{"compound": "α-cristobalite SiO2(101) with 4.9 × 10¹⁴ F atoms per cm²", "system": "etch step (*O)SiF3 + CH3F(g) → *OCH3 + SiF4(g) (CH3F breaking the last Si-O back bond; once the site has reacted with 2 HF), A = 1.63 nm² per surface cell", "method": "HSE06-D3(BJ)//r2SCAN+rVV10", "remark": "r2SCAN+rVV10 missed its lab check on barriers", "intrinsic barrier from the adsorbed state [eV]": 3.08, "ΔE_TS (relative to the separated reactants) [eV]": 2.72, "backward barrier from the adsorbed product state [eV]": 3.14, "highest overall barrier between any state and a later state, with the desorption step counted [eV]": 3.08}
{"compound": "dimerized Si(100)-(2×1) with one terminal Si-H bond per dimer atom", "system": "etch step F2(g) → F (on a further Si) + F (on a further Si), with the surface's Si-Si parted (the first reaction of F2 near the C-Si dimer bond of (*Si)2(*SiH)CH; C in place of the reacting Si atom), 1.18 nm² slab model", "method": "r2SCAN+rVV10", "remark": "this method missed its lab check on barriers; another bond may react more easily; no saddle was found", "reaction barrier relative to the initial structure of the pathway [eV]": 0.00}
{"compound": "amorphous HfO2 with 6.7 OH per nm²", "system": "reaction O-H* + Hf(NMe2)4 → O-Hf(NMe2)3* + HNMe2 (Hf(NMe2)4 = tetrakis(dimethylamido)hafnium) at a full inhibitor layer of 1,3-dimethylimidazol-2-ylidene (bound by IMe + H* → C5H9N2*; 0.8 per nm²), 1.19 nm² cell", "method": "rev-vdW-DF2//r2SCAN+rVV10", "remark": "not checked against measurements; crowded by its periodic images; one patch of a glass that a learned potential made", "transition-state energy relative to the adsorbed state [eV]": 0.08}
{"compound": "H-terminated Si0.5Ge0.5(100)-(2×1) with one H per dimer atom", "system": "etch step (*Ge)2(*GeH)SiH + H2O(g) → (*Ge)(*GeH)SiH(OH) + *GeH (H2O breaking the Si-Ge back bond), reacting Si: initial d(Si-H) = 1.49 Å, d(Si-Ge) = 2.38, 2.39, 2.45 Å, 2.39 Å bond broken, 1.22 nm² supercell", "method": "HSE06-D3(BJ)//r2SCAN+rVV10 with a ωB97M-V cluster correction", "remark": "r2SCAN+rVV10 missed its lab check on barriers; one random arrangement of the alloy", "ΔE‡ relative to the adsorbed reactants [eV]": 1.52, "ΔE_TS vs. isolated reactants [eV]": 1.28, "reverse activation energy [eV]": 1.33, "overall barrier height (largest energy of any state relative to any preceding state) [eV]": 1.52}